Simulation summary

K3NbS4 in I-43m, cubic
functional: DFT-PBEsol
remark: without LO-TO splitting
ω_max(Γ): 414 cm⁻¹

Rb2Zn2OSe2 in C2/m, monoclinic, under uniaxial strain of +2% in the [100] direction
functional: r²SCAN+D3(BJ)
remark: without LO-TO splitting
ω_max(Γ): 634 cm⁻¹

Zn2LaPtGa in I4mm, tetragonal
functional: DFT-PBEsol
remark: without LO-TO splitting
ω_max(Γ): 220 cm⁻¹

Ir4NiAu in P4/mmm, tetragonal
functional: DFT (LDA)
remark: without LO-TO splitting
ω_max(Γ): 253 cm⁻¹

Cu4AgIn in C2/m, monoclinic, lattice fixed to that of Au4AgIn
functional: MACE-MPA-0 (machine-learned potential)
remark: without LO-TO splitting
ω_max(Γ): 126 cm⁻¹

InAu2Sb in Pm
functional: MACE-MPA-0 (machine-learned potential)
remark: without LO-TO splitting
ω_max(Γ): 125 cm⁻¹

In2Al2P3As in R3m, rhombohedral, (0001) biaxial strain, ε = -1.5%
functional: DFT-r2SCAN
remark: without LO-TO splitting
ω_max(Γ): 445 cm⁻¹

CsRbSrS2O8 in R3m, rhombohedral
functional: DFT-r2SCAN
remark: without LO-TO splitting
ω_max(Γ): 1161 cm⁻¹